crystal; symmetry; case; theory; energy of substitution [eV]
Pd6AgSb; P4/mmm; Cd substituting for Ag, 1 in 4; DFT-r2SCAN; -0.97